DFT results

| compound | symmetry | system | method | remark | result |
|---|---|---|---|---|---|
| GaCr2C MAX phase | - | (10-10) slab, 9.8 Å thick film | DFT (PBEsol) | - | magnetic moment 0.36 μB/atom |
| Bi2MnTe4 | - | neutral manganese on the bismuth site in a sheet, relative to the pure elements, supercell of 28 atoms | PET-OMat-S+D3(BJ) (machine-learned potential) | - | defect formation enthalpy ΔHf 0.16 eV |
| In2CaAs2 | P63/mmc, no. 194 | neutral lithium interstitial, 30 atoms/cell | AM05 | doubtful | total spin magnetic moment of the cell 0.007 μB; maximum local spin moment 0.000 μB |
| HfNbCN | R3m | Cl substituting for C, 1 in 7 | r2SCAN+SOC | - | N(E) within ~0.4 eV of EF 0.364 states/eV per atom |
| Al3In3As5Sb | Cm, no. 8 | neutral arsenic vacancy (next to 2 Al and 2 In), 36 atoms/cell | HSEsol | - | maximum local spin moment 0.028 μB |
| FeLiN | P63mc, no. 186 | - | BLYP | doubtful: it includes the strain energy of another functional's geometry | formation energy from the elements -0.45 eV atom⁻¹ |
| HgCdTe2 | P3m1, no. 156 | (11-20) slab, 6.9 Å thick film | HSEsol | - | conduction band minimum below the vacuum level 3.79 eV |
| Al5InAs5P | Cm | - | PBEsol+D3 | doubtful: it includes the strain energy of another functional's geometry | formation energy from the elements -0.41 eV atom⁻¹ |
| TiZrS2Se2 | P3m1, no. 156 | neutral sulfur vacancy (next to 3 Ti), 24-atom simulation cell, -3% equibiaxial strain parallel to (0001) | DFT (LDA) | doubtful: the moment doesn't fit the electron count, so bands are partly filled on this k-mesh | total spin magnetic moment of the cell 0.956 μB; maximum local spin moment 0.249 μB |
| C2Si | P3m1 | (11-20) surface, 5.9 Å film | DFT (PBEsol) | - | conduction band minimum below the vacuum level 4.75 eV |
| ZnMgO2 | I41/amd, no. 141 | (001) slab, 8.5 Å thick film | rigid-ion Morse (force field) | - | surface formation energy 1.06 J/m2 |
| rhombohedral Al4C3 | - | (11-20) slab, 8.3 Å thick film | DFT (PBEsol) | - | surface formation energy 2.00 J/m2 |